{"formula": "orthorhombic Y₂SeO₅", "sg": "Aem2", "xc": "PBEsol", "theoretical band gap [eV]": 3.24}
{"formula": "trigonal VPt₂SSe₅", "sg": "P3m1", "xc": "r²SCAN+rVV10", "formation energy [eV per atom]": -0.57}
{"formula": "rhombohedral La₂GeCl₂", "sg": "R3̄m", "case": "+2.4% biaxial strain in the (0001) plane", "xc": "HSE06+D3", "remark": "doubtful: two programs disagree under rev-vdW-DF2", "hole mass (harmonic mean over directions) [m_e]": 0.732}
{"formula": "tetragonal LuScSi", "sg": "I4/mmm", "xc": "HSE06", "density of states within about 0.2 eV of the Fermi level [states/eV per atom]": 0.681}
{"formula": "CuInSe2", "sg": "R-3m", "case": "+3% biaxial strain in the (0001) plane, other dimensions held", "xc": "PBEsol", "density of states within about 0.2 eV of the Fermi level [states/eV per atom]": 0.543, "mean Fermi velocity [10⁵ m/s]": 4.526, "energy relative to the unstrained cell [meV/atom]": 18.93, "mean in-plane stress, positive in tension [GPa]": 4.739}
{"formula": "orthorhombic HgZnSn₂Sb₄", "sg": "Aem2", "xc": "r2SCAN", "density [g/cm³]": 6.162, "mean distance to the nearest neighbour [Å]": 2.710, "lattice constant a [Å]": 9.090, "lattice constant b [Å]": 9.084, "lattice constant c [Å]": 12.93}
{"formula": "monoclinic Li₂Ge₂Te₃", "sg": "C2/m", "xc": "PET-MAD-S 1.6 (machine-learned potential)", "remark": "without LO-TO splitting", "highest zone-center phonon frequency [cm⁻¹]": 344}
{"formula": "monoclinic ordered FeSi₀.₂₅Ge₀.₇₅", "sg": "Cm", "case": "no spin", "xc": "PBEsol", "density of states within about 0.4 eV of the Fermi level [states/eV per atom]": 1.195, "energy relative to the ferromagnetic start [meV per Fe atom]": 83.97}
{"formula": "Ba2CdF6", "sg": "I4/mmm", "xc": "HSE06", "theoretical band gap [eV]": 6.06}
{"formula": "monoclinic Ta₂MoAl₇Co", "sg": "Cm", "xc": "PBEsol", "formation energy [eV per atom]": -0.24}
{"formula": "Ca2ZnO3", "sg": "P-3m1", "xc": "PBEsol+D3(BJ)", "hole mass (harmonic mean over directions) [m_e]": 0.854, "shear modulus (Hill average) [GPa]": 71.14, "Young's modulus (Hill average) [GPa]": 183.9, "elastic constant C11 [GPa]": 242.6, "elastic constant C12 [GPa]": 115.7}
{"formula": "SiTe2", "sg": "Pa-3", "case": "+1.6% uniaxial strain along [111]", "xc": "HSE06", "density of states within about 0.4 eV of the Fermi level [states/eV per atom]": 0.478}
{"formula": "Ag2SnS2Te", "sg": "Cmc21", "case": "+0.5% uniaxial strain along [100]", "xc": "HSE06", "volume [Å³ per atom]": 27.6}
{"formula": "monoclinic Sc₄ZrSe", "sg": "C2/c", "xc": "PBEsol", "formation energy [eV per atom]": -0.43}
{"formula": "ZrPt2Ni", "sg": "I4/mmm", "xc": "LDA", "volume [Å³ per atom]": 14.7}
{"formula": "CsPtF6", "sg": "R-3m", "xc": "PBEsol", "elastic constant C33 [GPa]": 30.94, "elastic constant C44 [GPa]": 2.00, "Poisson's ratio (Hill average)": 0.350}